Computed values

Q: What does DFT-r2SCAN give for orthorhombic Mg7Ga3Sb3S7 (space group Pmm2, orthorhombic)?
A: The calculated least direct gap is 0.79 eV.

Q: What does r2SCAN+rVV10 give for Na2NbN2 (space group R-3m)?
A: The formation energy is -0.77 eV/atom.

Q: What does DFT-HSE06 give for monoclinic MgGaSiAs3 (space group Cc, monoclinic)?
A: The calculated least direct gap is 2.24 eV.

Q: What does DFT-HSE06 give for Y2AlTe2Cl5 (space group C2/m)?
A: The calculated least direct gap is 3.18 eV.

Task: estimate the DFT-r2SCAN result for rhombohedral InH3 (indium(III) hydride) (space group R-3c, rhombohedral).
Answer: magnetic moment 0.00 μB/atom

Q: What does DFT-r2SCAN give for orthorhombic ZnB12C2 (space group Imma, orthorhombic)?
A: The volume is 7.2 Å³/atom.

Q: What does DFT-r2SCAN give for Rh2Zn (space group Immm)?
A: The root-mean-square Fermi velocity is 3.50 10⁵ m/s, the plasma frequency along a is 6.15 eV, the plasma frequency along b is 3.58 eV and the plasma frequency along c is 4.38 eV.

Q: What does DFT-r2SCAN give for zircon-type yttrium orthoarsenate (temperature: 300)?
A: The lattice thermal conductivity in its best direction at 300 K by the Boltzmann equation in r2SCAN is 17.68 W/(m K), the mean lattice thermal conductivity with one isotope of each element at 300 K by the Boltzmann equation in r2SCAN is 13.30 W/(m K), the share of the heat-carrying phonons' scattering that is by four-phonon collisions at 300 K by the Boltzmann equation in r2SCAN is 6.1 %, the free path beyond which half of the heat is carried at 300 K by the Boltzmann equation in r2SCAN is 35.5 nm, the lattice thermal conductivity along a at 300 K by the Boltzmann equation in r2SCAN is 11.09 W/(m K) and the lattice thermal conductivity along b at 300 K by the Boltzmann equation in r2SCAN is 11.09 W/(m K).

Q: What does DFT-r2SCAN give for the trigonal Ba3Pd2(01-13) surface (space group P-3m1, trigonal)?
A: The work function is 2.29 eV.

Q: What does r2SCAN+rVV10 give for monoclinic ZnIn2GeN4 (space group Pc, monoclinic)?
A: The volume is 13.2 Å³/atom.

Q: What does DFT-r2SCAN give for orthorhombic WRe8Ir (space group Amm2, orthorhombic)?
A: The reflectance at 58.4 nm by TDDFT is 47.0 %, the reflectance at 30.4 nm by TDDFT is 0.33 %, the depth of absorption at 58.4 nm by TDDFT is 4.1 nm and the depth of absorption at 30.4 nm by TDDFT is 28.4 nm.

Q: What does r2SCAN's bands fitted to HSE06's (with spin-orbit coupling) give for monoclinic Ag3Cu8AuO6 (space group C2/m, monoclinic)?
A: The band gap of the bands used, in HSE06 with spin-orbit coupling is 1.78 eV.